Compound & Theory & Remark & Rh–C distance in the transition state, breaking bond [angstrom] & Transition-state imaginary-mode wavenumber with immobile slab atoms, sign dropped [cm-1] & Transition-state net Bader charge of the adsorbate [e] & ZPVE correction to the forward barrier height [eV] \\
\hline
the reaction Rh(CH2CHCH2)* → Rh* + CH2CHCH2* on Rh(100) & rev-vdW-DF2 & an earlier saddle may be higher & 3.46 & 99 & -0.21 & -0.03 \\